Computed values

| Formula | Space group | Case | Functional | Remark | Result |
|---|---|---|---|---|---|
| amorphous In-Ga oxide (In:Ga = 1:2) | - | O atom (bonded to 3 Ga; 3.88 Å from the defect) at interstitial H (charge -1; as H on metal; nearest metals Ga at 1.6 Å, Ga at 2.0 Å, Ga at 2.9 Å, Ga at 3.0 Å and In at 3.1 Å) | HSE06 on r2SCAN geometries | such values missed their lab check; a learned potential made the glass; usually not the lowest form at this charge | ¹⁷O C_Q 6.68 MHz |
| isolated Au adatom at the A step of stepped Ir(111) (square microfacet) | - | - | transition-state theory on r2SCAN+rVV10 | this method missed its lab check on barriers; only a scale, as the barrier is under 3 kT | hop frequency per pathway for crossing the descending step at 100 °C 6.3e+10 s⁻¹; hop frequency per pathway for crossing the descending step at 250 °C 1.4e+11 s⁻¹; hop frequency per pathway for crossing the descending step at 400 °C 2.1e+11 s⁻¹ |
| the reaction CCHCH2CCCHCHC* → CCH2CHC* + CCHCHC* on Rh(211) precovered with 5.6 O per nm² | - | 1.07 nm² cell | rev-vdW-DF2 | this method missed its lab check on clean surfaces' barriers; the layer rearranges into a higher form than its reference, and a lower one may exist; the barrier may be too high, as the path starts above the reactants' lowest state; the saddle has no imaginary mode on a rigid slab; the surface itself rearranges; the search may have missed a lower arrangement of the layer | activation barrier for the back reaction starting from separately adsorbed products 1.61 eV |
| bare Ag(111) | - | ordered monolayer of the carboxylic acid C12H24O3 (R-COOH → RCOO* + ½ H2, R = 11-hydroxyundecyl), 3.97 molecules per nm², 2 per cell | r2SCAN+rVV10 on rev-vdW-DF2 geometries | not checked against measurements | reaction energy per molecule relative to the uncoated surface and gas-phase molecules (negative = favorable) -1.45 eV; bare-surface work function Φ0 4.53 eV |
| aqueous-phase reaction of OH⁻ and N(CH₃)₄⁺ with the silicon cluster model SiF₃-SiH₃ that breaks the Si–Si bond | - | 3 further explicit waters, etchant at 1 mol/L, its parts already together, an alternative to the lowest path found, associative path | ωB97M-V/SMD//B3LYP-D4 | this method missed its lab check; rough, as a constrained structure stands in for a saddle | activation free energy at 25 °C (largest rise from the reactants or any earlier minimum) 75.7 kJ mol⁻¹ |
| elementary step CH₃CHCH₂N(CH₃)CH₃* → CH₃CHCHN(CH₃)CH₃* + H* on the Al/Cu-terminated θ-CuAl₂(101) surface | - | - | r2SCAN+rVV10//rev-vdW-DF2 | not checked against measurements | reaction energy at infinite separation of the adsorbed species 0.37 eV |
| α-quartz silica | P3₂21 | interstitial copper neighboring silicon-site germanium, charge 0, spin 1/2, about C1 symmetry, nucleus: Cu with 2 O at 1.93 to 1.98 Å and 1 Ge at 2.33 Å, part of the defect and with the most spin | r2SCAN on HSE06 geometries | not checked against measurements; this charge is never the stable one | CQ(⁶³Cu) 30.5 MHz |
| Mg,Mo-codoped polar orthorhombic ZrO₂ (Pca2₁) with 6.25% Mg and 6.25% Mo on the cation sites | - | stress-free, one quasi-random Zr28Mg2Mo2O64 cell, single domain, axis 1 the long one and 3 along the polarization as counted from fluorite | DFT (PBEsol) | not checked against measurements | e33 -1.79 C m⁻²; e31 -2.38 C m⁻²; e32 -2.01 C m⁻²; e15 -0.34 C m⁻²; e24 0.84 C m⁻² |
| HCHO* → HCO* + H* on Ru(0001) precovered with 0.6 cymene nm⁻² | - | 1.59 nm² cell, cymene: p-cymene | RPBE//rev-vdW-DF2 | not checked against measurements; an adsorbed state may be short-lived | reaction energy at infinite separation of the adsorbed species -0.37 eV |
| gaseous LiH | - | name: lithium hydride | binary-encounter-Bethe (BEB) theory on G0W0 levels//ωB97X-D3(BJ) | not checked against measurements | 8 eV total electron ionisation (EI) cross-section 0.0315 Å²; 10 eV total electron ionisation (EI) cross-section 0.843 Å²; 12 eV total electron ionisation (EI) cross-section 1.55 Å²; 15 eV total electron ionisation (EI) cross-section 2.33 Å²; 20 eV total electron ionisation (EI) cross-section 3.09 Å²; 30 eV total electron ionisation (EI) cross-section 3.62 Å² |
| gas-phase reaction Ga(NH₂)F₂ + NH₃ → Ga(NH₂)₂F + HF | - | - | ωB97M-V//ωB97X-D3(BJ) | - | heat of reaction ΔH at 298 K 42.6 kJ mol⁻¹; Gibbs free energy of the products relative to the reactants at 100 °C and 1 bar 39.7 kJ mol⁻¹; Gibbs free energy of the products relative to the reactants at 200 °C and 1 bar 38.7 kJ mol⁻¹; Gibbs free energy of the products relative to the reactants at 300 °C and 1 bar 37.5 kJ mol⁻¹; Gibbs free energy of the products relative to the reactants at 400 °C and 1 bar 36.1 kJ mol⁻¹ |
| HfZrO4 | Pc | Ti on Hf's site next to Y on Hf's site, polar orthorhombic phase, Hf and Zr in alternate (001) planes, charge 0, spin 1/2, about C1 symmetry, nucleus: Zr with 7 O at 2.03 to 2.25 Å, 3.18 Å from the atom with the most spin | r2SCAN on HSE06 geometries | not checked against measurements; a lower, rearranged state exists | quadrupolar coupling constant of ⁹¹Zr -31.2 MHz |
| alpha-quartz germanium dioxide | P3₁21 | germanium-site magnesium, charge +2, spin 2, about C1 symmetry, nucleus: Ge with 4 O at 1.72 to 1.82 Å, 4.24 Å from the atom with the most spin | PBEsol on HSE06 geometries | a lower, rearranged state exists; the ground state is unsure; another electronic state than HSE06's | CQ(⁷³Ge) -29.1 MHz; Voronoi spin population of the atom -0.007 electrons |
| short-circuited Co(0001)/wurtzite Al₀.₇₅Y₀.₂₅N(0001)/Co(0001) capacitor | - | 8 cation planes thick, ordered alloy with zigzag chains of the rarer cation, hcp Co strained to fit the film, abrupt single-domain model | r2SCAN+rVV10 | this method missed its lab check; includes any change in the interface's bonding | n-type SBH difference between polarization states (away from minus toward the electrode) -0.30 eV; effective electrode screening length (λ_eff) -0.011 Å |
| a shorted capacitor of polar (Pca21) ZrO2 (111) between Ru(0001) electrodes | - | 6 cation planes thick, hcp Ru strained to fit the film, abrupt single-domain model, polarization counted from cubic fluorite, with 1/2 O added for each outermost cation at its top interface, polarized toward the top interface, at the interface that the polarization points toward | r2SCAN+rVV10 | not checked against measurements | 2D density of O(film)···Ru(electrode) close contacts 15.3 per nm²; d_min(O_film–Ru_electrode) 1.95 Å; average contact length d_avg from oxygen in the film to ruthenium in the electrode 2.13 Å; 2D density of Zr(film)···Ru(electrode) close contacts 28.4 per nm²; d_min(Zr_film–Ru_electrode) 2.99 Å; average contact length d_avg from zirconium in the film to ruthenium in the electrode 3.51 Å |
| 3C-SiC | F-43m | V on C's site, charge +1, 2 unpaired electrons, V relaxed off the site, like an interstitial beside a vacancy, no free-carrier scattering, 1e20 defects/cm³ | r2SCAN + T-matrix and Boltzmann transport | this method missed its lab check on dopants that give free carriers; the defect's scattering is probably a little low; leaves out scattering by the defect's spin or reorientation; may not be converged in the phonon mesh | lattice contribution to the thermal conductivity at 200 K 226 W/(m K); lattice contribution to the thermal conductivity at 400 K 136 W/(m K); lattice contribution to the thermal conductivity at 600 K 101 W/(m K) |
| amorphous ternary oxide containing indium and gallium in a mole ratio of 2 to 1 | - | Ga atom (bonded to 4 O; 3.12 Å from the defect) at an O vacancy holding one H (charge -1; as H on metal; the missing O was bonded to 2 In and 1 Ga; nearest metals Ga at 1.6 Å, In at 1.9 Å, In at 2.4 Å, In at 3.1 Å and Ga at 3.1 Å) | r2SCAN meta-GGA | such values missed their lab check; a learned potential made the glass; metals trap two of the electrons, and in HSE06 such forms are almost never as stable as charge +1 | ⁷¹Ga QCC (C_Q) -16.7 MHz; EFG asymmetry parameter η 0.67 |
| SiF₂CH₃(ads) → SiFCH₃(ads) + F(ads) on Si-terminated tetragonal WSi₂(112) | - | - | harmonic transition-state theory on rev-vdW-DF2 | this method missed its lab check on barriers; the surface itself rearranges; the barrier may be far too high, as the top wasn't joined to the reactant; no saddle, as the path falls straight to the products | log10 kf(200 °C) in s⁻¹ 8.1; log10 kf(300 °C) in s⁻¹ 8.8; log10 kf(400 °C) in s⁻¹ 9.3; log10 of the backward rate constant in site⁻¹ s⁻¹ at 300 °C and unit coverages 7.5 |
| molybdenum phosphide | P6̄m2 | phosphorus-site silver | r2SCAN meta-GGA | not checked against measurements | dissolution energy of Ag with elemental bulk Ag and P as reference states 4.16 eV |
| intermediate of the gas-phase oxidative addition TaHCp2 + N2H4 → TaH(NH2)2Cp2 | - | triplet, with both the old and the new bonds | r2SCAN-D4//ωB97X-D3(BJ) | not checked against measurements; strong spin-orbit coupling is left out | H(298 K) − ΣH(free reactants, 298 K) 57.6 kJ mol⁻¹ |
| Mg-doped Si₃Ge (P-4m2, 6.25% of Ge sites substituted, 7.5×10²⁰ cm⁻³) | - | ordered alloy, periodic array of neutral dopants, at the undoped r2SCAN lattice, no spin-orbit coupling | r2SCAN meta-GGA | not checked against measurements; its carriers are neither clearly free nor bound | ΔEC on doping (host-core aligned) 0.109 eV; conduction-band-edge spectral weight after doping 90 %; Mg character of the CBM 1.1 % |
| F on O's site in amorphous Ga-Zn oxide (Ga:Zn = 1:5) | - | Fermi level at the conduction band minimum, against ½F2 and ½O2 | DD-PBE0 | a learned potential made the glass; not checked against measurements | standard deviation of the defect formation energy across sites (q = +1) 0.36 eV |
| amorphous ternary oxide containing indium and zinc in a mole ratio of 1 to 5 | - | O atom (bonded to 4 Zn; 2.65 Å from the defect) at an O vacancy (charge 0; the missing O was bonded to 1 In and 3 Zn; nearest metals Zn at 1.3 Å, Zn at 1.5 Å, Zn at 2.1 Å, In at 2.6 Å and In at 3.4 Å) | r2SCAN meta-GGA | not checked against measurements; a learned potential made the glass; includes a lasting rearrangement of the glass; with the core hole its sign may differ | initial-state oxygen 1s core-electron binding energy minus its mean value in the film without defects 0.36 eV; initial-state ΔBE(O 1s) vs. the same atom without the defect 0.16 eV |
| monoclinic As2Se3 | P21/c | Bi on As's site, on the 4e site with 3 Se neighbours at a mean 2.43 Å, in the growth that favours it most, with chemical potentials relative to the elements of -0.75 eV for Bi and 0 eV for As | r2SCAN+rVV10 with HSE06 band edges | not converged with the cell's size; the defect may not keep this charge in a larger cell; not checked against measurements | defect formation energy at the valence band maximum (q = -2) 4.64 eV |